Crystal & Case & Theory & Remark & 0 K thermochemical limit for the reaction [eV] \\
\hline
gas-phase DEA channel GeCl$_3$(OSiH$_3$) + e⁻ → GeCl$_3$⁻ + SiH$_3$O & - & B2GP-PLYP-D3(BJ)//ωB97X-D3(BJ) & not checked against measurements & 0.64 \\
gas-phase EI fragmentation VCl$_3$(SH) + e⁻ → [VCl$_2$(SH)]⁺ + Cl + 2e⁻ & - & r2SCAN-D4//ωB97X-D3(BJ) & not checked against measurements; the double hybrid and the other functionals disagree & 12.14 \\
gas-phase dissociative electron attachment e⁻ + nOctSH → CH3CH2CH2CH2CH2CH2CH2CHSH + H⁻ & parent molecule: 1-octanethiol & B2GP-PLYP-D3(BJ)//ωB97X-D3(BJ) & not checked against measurements & 3.37 \\
the gas-phase dissociative ionization e⁻ + Te(SiMe3)F → Te(SiMe3) + F⁺ + 2 e⁻ & - & ωB97M-V//ωB97X-D3(BJ) & not checked against measurements & 20.83 \\
GaF$_2$⁻ formation by electron attachment to gas-phase GaF$_3$ with loss of a neutral fluorine atom & - & r2SCAN-D4//ωB97X-D3(BJ) & not checked against measurements & 2.27 \\
gas-phase ion-pair formation e⁻ + GeMe2Br2 → GeMe2Br⁺ + Br⁻ + e⁻ & - & CCSD(T)//ωB97X-D3(BJ) & not checked against measurements & 7.26 \\
gas-phase dissociative electron attachment e⁻ + InMe(NMe3) → InMe⁻ + NMe3 & - & r2SCAN-D4//ωB97X-D3(BJ) & not checked against measurements & 0.21 \\
the gas-phase dissociative ionization e⁻ + MgMe → Mg⁺ + CH3 + 2 e⁻ & - & ωB97M-V//ωB97X-D3(BJ) & not checked against measurements & 8.61 \\